AgAuHg2S2 in P-1
functional: DFT-PBEsol
remark: doubtful: the cell and its end members may not have kept one structure
enthalpy of mixing ΔH_mix from the C2/m end members AuHgS and AgHgS: -3.292 meV per atom